DFT results

## InGaAsBi [I212121], on the lattice of InGaAsSb
DFT-r2SCAN results
mean distance to the nearest neighbour: 2.567 Å
mean distance from the Bi site to its 4 nearest neighbours: 2.741 Å

## Zr2Ti2CN [Cmmm]
DFT-HSE06 results
volume: 14.4 Å³ per atom